Calculated properties

Q: What does DFT (r2SCAN) give for a Pd3Ni4(11-20) slab (R3m, no. 160) (6.6 Å thick film)?
A: The magnetic moment is 0.6 μB/atom.